Formula; Space group; Case; Functional; Remark; Substitution energy E_sub [eV]
Ga3Al5P2As6; R3m; magnesium-on-aluminum substitution (MgAl) (site 4 of 5), 1 of 15 replaced; SOGGA; doubtful: it includes the strain energy of another functional's geometry; 0.86
Y3Sc2InN6; Cm; titanium-on-yttrium substitution (TiY) (site 2 of 3), 1 of 6 replaced; PBEsol; -; 0.40
Al4Hf2ZrC6; R3m; Sn substituting for Al (site 3 of 4), 1 in 16; BEEF-vdW; doubtful: it includes the strain energy of another functional's geometry; 2.16
CuBiO2; Immm; phosphorus-on-oxygen substitution (PO), 1 of 16 replaced; r²SCAN+rVV10; -; 4.11
ScSe2; -; Zr substituting for Sc in a sheet, 1 in 12; SOGGA; doubtful: it includes the strain energy of another functional's geometry; 0.74
Ba2GeAs2; P21/c; sulfur-on-arsenic substitution (SAs) (site 2 of 2), 1 of 16 replaced; PBEsol; -; -0.83
Ru2B3; P63/mmc; P substituting for B (6-fold site), 1 in 24; MACE-MPA-0 (machine-learned potential); -; 0.17
Ti2Co; Fd-3m; zirconium-on-titanium substitution (ZrTi) (6-fold site), 1 of 16 replaced; LDA; doubtful: it includes the strain energy of another functional's geometry; 0.43
β-zirconium monosilicide; -; platinum-on-silicon substitution (PtSi), 1 of 12 replaced; PBEsol; -; 0.23
černýite (copper cadmium tin sulfide); -; calcium-on-copper substitution (CaCu), 1 of 8 replaced; HSE06; doubtful: it includes the strain energy of another functional's geometry; -1.47
AgC4N3; Ima2; Cu substituting for Ag, 1 in 4; HSE06+D3(BJ); -; -0.52
cubic titanium trialuminide; -; niobium-on-titanium substitution (NbTi), 1 of 8 replaced; LDA; doubtful: it includes the strain energy of another functional's geometry; 0.55
PdCu6; R-3m; platinum-on-copper substitution (PtCu) (site 3 of 3), 1 of 24 replaced; rMS-RPBEl; doubtful: it includes the strain energy of another functional's geometry; -0.49
CuInCrS4; Imma; iron-on-copper substitution (FeCu), 1 of 4 replaced; r²SCAN+rVV10; -; -0.91
chalcopyrite ZnSnAs2; I-42d; Se substituting for Zn, 1 in 10; LDA; doubtful: it includes the strain energy of another functional's geometry; 2.15
MnFe3PdNi; Pm; Au substituting for Pd, 1 in 6; r²SCAN+rVV10; doubtful: it includes the strain energy of another functional's geometry; 0.38
Ca3Mg2Al7; C2/m; mercury-on-aluminum substitution (HgAl) (6-fold site), 1 of 21 replaced; HSE06; -; -0.08
1T-NbS2; P-3m1; Ni substituting for Nb, 1 in 9; MACE-MPA-0 (machine-learned potential); doubtful: it includes the strain energy of another functional's geometry; 3.01
MgZn4Te5; I-4m2; Ga substituting for Zn (site 1 of 2), 1 in 12; PBEsol; -; 1.09
ScAl5N6; P3m1; indium-on-aluminum substitution (InAl) (site 1 of 5), 1 of 20 replaced; r²SCAN+D3(BJ); doubtful: it includes the strain energy of another functional's geometry; 3.44
TiNiAl5; P4/mmm; zinc-on-nickel substitution (ZnNi), 1 of 4 replaced; SevenNet-0 (machine-learned potential); -; 1.81
WMo5N6; R32; antimony-on-molybdenum substitution (SbMo) (site 1 of 3), 1 of 20 replaced; PET-MAD-S 1.6 (machine-learned potential); -; 3.47
MnPdNiAu; I-4m2; platinum-on-nickel substitution (PtNi), 1 of 8 replaced; r²SCAN+rVV10; doubtful: it includes the strain energy of another functional's geometry; -0.55
Li8N2Te; I41md; arsenic-on-tellurium substitution (AsTe), 1 of 4 replaced; r2SCAN; -; 1.90
Ca5Hg3; Fmmm; gallium-on-mercury substitution (GaHg) (9-fold site), 1 of 12 replaced; PBEsol; -; 0.34
Mn2Ni3Si; P63/mmc; copper-on-silicon substitution (CuSi), 1 of 6 replaced; HSE06; -; 2.19
δ-Pd2Al3; -; tungsten-on-aluminum substitution (WAl) (6-fold site), 1 of 18 replaced; PBEsol; -; 4.26
Cs2KNiF6; Fm-3m; Ba substituting for Cs, 1 in 8; OFR2; doubtful: it includes the strain energy of another functional's geometry; -3.70
Yb2Au2Pb; P4/mbm; tin-on-lead substitution (SnPb), 1 of 6 replaced; MACE-MPA-0 (machine-learned potential); -; -0.18
perovskite SrHfS3; Pnma; K substituting for Sr, 1 in 8; r²SCAN+rVV10; doubtful; 3.74
Cr4VTe8; P-3m1; bismuth-on-tellurium substitution (Bi_{Te}) (3-fold site), 1 of 16 replaced; HSE06; -; 1.44
Mg2LaAg; F-43m; potassium-on-lanthanum substitution (KLa), 1 of 8 replaced; PBEsol; -; 1.98